Calculated properties

Formula & Space group & Method & Remark & Mixing energy relative to CeHg and SrHg in the Pm$\bar{3}$m structure [meV/atom] \\
\hline
tetragonal Hg$_{2}$CeSr & P4/mmm & DFT-HSE06 & doubtful: it includes the strain energy of another functional's geometry & -11.5 \\